Simulation summary

ReMoS4, two-dimensional crystal
functional: DFT (PBEsol)
DOS within ~0.2 eV of EF: 0.502 states/eV per atom

PbLa3N (Pm-3m, No. 221), pressurized to 1 GPa
functional: r2SCAN meta-GGA
DOS within ~0.2 eV of EF: 0.654 states/eV per atom

ZrN (Fm-3m), on the lattice of TiN
functional: DFT (PBEsol)
DOS within ~0.2 eV of EF: 0.251 states/eV per atom
mean carrier speed at the Fermi energy: 12.56 10⁵ m/s
Hill-averaged shear modulus GH: 259.5 GPa
E_VRH: 688.8 GPa
elastic modulus C11: 1495 GPa
elastic modulus C12: 250.0 GPa
measured: unstrained ZrN (cubic rocksalt, Fm-3m): shear modulus 157 GPa; unstrained ZrN (fcc, Fm-3m): Young's modulus 510 GPa

MoSnSe4 (P-6m2, No. 187), +2.25% equibiaxial strain in (0001)
functional: LDA (VWN)
DOS within ~0.2 eV of EF: 0.313 states/eV per atom

Si4CGe3 (Amm2, No. 38), +1.5% strain applied along the [100] axis
functional: vdW-DF-cx
DOS within ~0.2 eV of EF: 0.132 states/eV per atom

ZnCuAs (F-43m, No. 216)
functional: r2SCAN meta-GGA
DOS within ~0.2 eV of EF: 0.059 states/eV per atom

Pb2Rh3Se2 (R-3m, No. 166)
functional: r2SCAN meta-GGA
DOS within ~0.2 eV of EF: 0.439 states/eV per atom

Nb3Mo3C4 (P4mm), -1.6% biaxial strain in the (001) plane
functional: DFT (PBEsol)
DOS within ~0.2 eV of EF: 0.498 states/eV per atom
elastic strain energy: 13.16 meV per atom
direction-averaged in-plane stress σip (positive for tension): -10.94 GPa

AgMn (Pm-3m, No. 221)
functional: r2SCAN+rVV10
remark: not the ground state
DOS within ~0.2 eV of EF: 0.458 states/eV per atom
mean carrier speed at the Fermi energy: 8.373 10⁵ m/s
spin polarisation near the Fermi level: -35.98 %
maximum site-projected spin moment: 4.157 μ_B

Zn3Ag (P-6m2, No. 187), +1.2% equibiaxial strain in (0001)
functional: r2SCAN meta-GGA
remark: doubtful
DOS within ~0.2 eV of EF: 0.209 states/eV per atom
mean carrier speed at the Fermi energy: 12.11 10⁵ m/s
elastic strain energy: 2.552 meV per atom

ZrBaCs2S4 (P-3m1, No. 164), pressurized to 1 GPa
functional: DFT (PBE)
DOS within ~0.2 eV of EF: 0.949 states/eV per atom

1T-TaS2 (P-3m1)
functional: LDA (VWN)
DOS within ~0.2 eV of EF: 0.472 states/eV per atom
mean carrier speed at the Fermi energy: 5.546 10⁵ m/s

CuSb2GaSe5 (P3m1, No. 156)
functional: r2SCAN+D3(BJ)
DOS within ~0.2 eV of EF: 0.191 states/eV per atom

TaNbV2N4 (Pmm2), +2% biaxial strain in the (001) plane
functional: PBE+SOC
DOS within ~0.2 eV of EF: 0.107 states/eV per atom

Al
functional: DFT-LDA
DOS within ~0.2 eV of EF: 0.369 states/eV per atom
mean carrier speed at the Fermi energy: 15.12 10⁵ m/s
Hill-averaged shear modulus GH: 36.36 GPa
E_VRH: 95.26 GPa
elastic modulus C11: 128.9 GPa
elastic modulus C12: 60.89 GPa
measured: shear modulus 26 GPa (bulk), Young's modulus 70.6 GPa, C11 108 GPa (fcc, single crystal, 298 K), C12 60.9 GPa (fcc, single crystal)

WCrB2 (Amm2, No. 38), cell parameters taken from NbWB2
functional: DFT (PBEsol)
DOS within ~0.2 eV of EF: 0.745 states/eV per atom
mean carrier speed at the Fermi energy: 3.374 10⁵ m/s

WNbTe4 (P-6m2, No. 187), -1% strain applied along the [1-100] axis
functional: rev-vdW-DF2
DOS within ~0.2 eV of EF: 0.603 states/eV per atom
elastic strain energy: 0.912 meV per atom
stress along the uniaxial loading direction (positive for tension): -1.003 GPa

CoRu (R-3m)
functional: r2SCAN meta-GGA
remark: not the ground state
DOS within ~0.2 eV of EF: 1.261 states/eV per atom
mean carrier speed at the Fermi energy: 4.131 10⁵ m/s

NbHfO4 (P-4m2, No. 115)
functional: DFT (PBEsol)
DOS within ~0.2 eV of EF: 0.649 states/eV per atom
Hill-averaged shear modulus GH: 70.70 GPa
E_VRH: 190.9 GPa
elastic modulus C11: 427.2 GPa
elastic modulus C12: 233.3 GPa
elastic modulus C13: 80.59 GPa

Pd2Pt4GeSi2 (Immm, No. 71), +3% strain applied along the [010] axis
functional: MS2
DOS within ~0.2 eV of EF: 0.319 states/eV per atom

MoVSSe3 (P3m1), +2% biaxial strain in the (0001) plane
functional: DFT (PBEsol)
DOS within ~0.2 eV of EF: 0.368 states/eV per atom
spin polarisation near the Fermi level: -47.35 %
maximum site-projected spin moment: 0.625 μ_B

SnTiSe4, two-dimensional crystal, biaxial in-plane strain ε = +1.2%
functional: DFT (PBEsol)
remark: doubtful
DOS within ~0.2 eV of EF: 0.234 states/eV per atom

PtCoRuSi6 (Imm2, No. 44)
functional: DFT (PBE)
DOS within ~0.2 eV of EF: 0.234 states/eV per atom

SbGaPAs (Pmm2, No. 25)
functional: r2SCAN meta-GGA
DOS within ~0.2 eV of EF: 0.422 states/eV per atom
mean carrier speed at the Fermi energy: 5.633 10⁵ m/s